- CuGaTe2 in Pm: r2SCAN+D3(BJ) E_form -0.20 eV/atom [measured: CuGaTe2 (I-42d): formation enthalpy -168.2 kJ/mol]
- TiMoSi2C4 in P3m1: MS-PBEl (remark: doubtful: it includes the strain energy of another functional's geometry) E_form 0.06 eV/atom
- ZnGeO3 in Cmcm: HSE06 hybrid DFT E_form -1.51 eV/atom
- C8H6Te2 in P21/c: r2SCAN+rVV10 E_form 0.19 eV/atom